When an In atom (neighbours O at 2.06, 2.07, 2.17, 2.18, 2.32 and 2.42 Å; nearest metal Zn at 2.97 Å; 7.2 Å from the defect) at an O vacancy holding one H (charge 0; as H on metal; the missing O was bonded to 2 Ga and 1 Zn; nearest metals Ga at 1.7 Å, Zn at 2.0 Å, Ga at 2.3 Å, Zn at 3.0 Å and Zn at 3.4 Å) in low-density a-InGaZnO4 model with ρ = 5.24 g·cm⁻³ is calculated with LAK on r2SCAN geometries (remark: a learned potential made the glass; it may ionize in a larger cell; this form is never the stable one in HSE06), the site-projected s spin magnetisation (PAW sphere) is 0.002 electrons, the p-orbital spin population in the atom's PAW sphere is 0.001 electrons and the spin-up minus spin-down d occupation in the atom's PAW sphere is 0.000 electrons. When an O atom (bonded to 1 In and 3 Zn at 1.93 to 2.15 Å) in a-In-Zn-O (cation ratio In:Zn = 1:1) (no defects, quench #7) is calculated with HSE06 on r2SCAN geometries (remark: such values missed their lab check; a learned potential made the glass), the electric quadrupole coupling constant C_Q of the O-17 nucleus is -1.98 MHz. We ran harmonic transition-state theory on RPBE//rev-vdW-DF2 on the reaction Pt(CH3)3(Cp)* → Pt(CH3)2(Cp)* + CH3* on Pt(111) (remark: an adsorbate's ring lies on the surface, and has nearly left its metal) and found that its log10 of the backward rate constant in site⁻¹ s⁻¹ at 300 °C and unit coverages is -9.5. We ran DFT-HSE06 on Lu on Hf's site next to Ti on Hf's site in monoclinic HfO2 (P21/c) (charge 0, spin 1/2, about C1 symmetry, nucleus: Hf with 7 O at 2.04 to 2.27 Å, 2.27 Å from the atom with the most spin) and found that its net spin within the atom's Voronoi cell is -0.010 electrons, its p-orbital spin population in the atom's PAW sphere is -0.001 electrons and its atomic d spin population ρ_d (PAW sphere) is -0.010 electrons. We ran DFT-r2SCAN on the Tc_Ti defect in rutile (O2Ti) (charge +3, atom: Ti with 6 O at 1.83 to 2.14 Å, 3.6 Å from the defect) and found that its net Bader charge on Ti in the ground state is 2.33 e and its Δq_Bader(Ti) relative to the pristine bulk is -0.01 e. When an additional O atom in a-Ru50Ti50 (in one cell, at the most stable site, with nearby atoms Ti 1.99, Ti 2.04, Ti 2.06, Ti 2.07, Ru 2.15 Å away, without zero-point energy) is calculated with PBEsol on rescaled r2SCAN geometries (remark: not checked against measurements; a learned potential made the glass), the solution energy per atom at the most stable site relative to triplet O2 gas is -4.37 eV. We ran RPBE//rev-vdW-DF2 on dissociation of adsorbed Al(CH3)ClI into adsorbed AlClI and CH3 on the (101) surface of θ-CuAl2, Al/Cu-terminated and found that its forward activation barrier from the adsorbed reactant is 0.59 eV and its E_a,app (from the gas-phase reactant) is -0.11 eV. When a Ga atom (bonded to 4 O; 3.46 Å from the defect) at an O vacancy holding one H (charge -1; as H on metal; the missing O was bonded to 1 In and 2 Ga; nearest metals Ga at 1.7 Å, In at 2.0 Å, Ga at 3.0 Å, Ga at 3.5 Å and Ga at 3.5 Å) in a-In-Ga-O (cation ratio In:Ga = 1:1) is calculated with DFT-r2SCAN (remark: such values missed their lab check; a learned potential made the glass; it may ionize in a larger cell; metals trap two of the electrons, and in HSE06 such forms are almost never as stable as charge +1; includes a lasting rearrangement of the glass), the C_Q(⁷¹Ga) is -21.2 MHz and the quadrupolar asymmetry parameter η_Q is 0.79.